Calculated properties

crystal & symmetry & system & theory & remark & result \\
\hline
loss of one Cl atom from adsorbed RuCl2 to the Ru(0001) surface, leaving RuCl* and Cl* & - & - & r2SCAN+rVV10//rev-vdW-DF2 & this method puts whole depositions too far uphill & reaction energy at infinite separation of the adsorbed species -0.29 eV \\
gaseous WO2(OH)2⁻ & - & doublet, anion of: dihydroxodioxotungsten & ωB97X-D3(BJ) & - & vibrational zero-point energy 0.895 eV; lowest harmonic wavenumber ν̃_min 159 cm^-1; highest normal-mode frequency (harmonic) 3916 cm^-1 \\
silicon(IV) oxide & P3_121 & α-quartz type, relaxed shear deformation along [-12-10] on (10-11) & HSE06 on r2SCAN geometries & the same calculation in r2SCAN missed its lab check; the functionals may not fail in the same way; the indices depend on the axes' setting, which may be turned 180° about c from the usual one & theoretical strength in shear τ_th (estimated at the strain of the r²SCAN stress peak) 19.7 GPa \\
clean amorphous InGaZnO4 & - & N atom (bonded to 2 C and Ti, and to Ga of the surface) of intact adsorbed Ti(NMe2)4, adsorbed at an areal density of 0.86/nm² & r2SCAN on r2SCAN+rVV10 geometries & one small patch, and a learned potential made the glass; at best metastable, as a reacted form is lower & Bader atomic charge q(N) in the electronic ground state -1.25 e; Bader charge of N with the core hole (hole charge included) -1.21 e; Bader electron gain ΔN of the adsorbate in response to core ionization (overestimates the transferred charge) 0.24 \\
gas-phase reaction NiI2 + SiH4 → NiHI + SiH3I & - & - & PBE0-D3(BJ) & not checked against measurements; the saddle lies below the separated products; oxidative addition wasn't searched & one-step enthalpic barrier at 298 K, measured from the isolated reactants 56.2 kJ mol⁻¹; activation entropy ΔS‡ at 298 K and 1 bar, elementary step, referenced to the isolated reactants -111 J/(mol K) \\
hydroxylated m-HfO2(-111) slab with 2.3 singly coordinated and 2.3 bridge-bonded OH groups per nm² of surface & - & surface O atom (bonded to 3 Hf, and to Ru of the adsorbate; 1.4 Å below the adsorbate-free surface's top heavy atom; one of 2 alike) beside the adsorbed product of the step O-H* + RuCp2 → O-Ru(C5H5)* + CpH, adsorbed at an areal density of 0.76/nm² & PBEsol ΔSCF on r2SCAN+rVV10 geometries & its lab check passed, but had no case like this; the product may have lower forms & E_B(O 1s) (adsorbate-free surface E_vac = 0, calibrated to one experimental line) 535.32 eV; O 1s relative binding energy (substrate line set to zero) -0.02 eV \\
zinc-blende InP & F-43m & Ga on In's site next to a vacancy of In, in the lowest form on its migration path & r2SCAN & this method missed its lab check & charge-state -3 relaxation volume, Fermi level pinned to the valence band edge -31.1 Å3; relaxation volume of the defect with charge -3, electron chemical potential at the CBM -72.2 Å3 \\
a-Si3N4 with 4.3 NH2/nm² and 4.3 NH/nm² & - & MoCl5 adsorbed on a full inhibitor layer of octylphosphonic acid (bound by OctPO3H2 + NH2* → PC8H18O3* + NH3; 4.3 per nm²), 1.16 nm² supercell & r2SCAN+rVV10 & one patch of a glass that a learned potential made; the slab has a lower form & d(Cl_mol···H_inh), shortest 2.74 angstrom; precursor Mo height relative to the top of the undisturbed layer (highest heavy atom) 0.4 angstrom; total Bader charge of the adsorbed molecule -0.01 e \\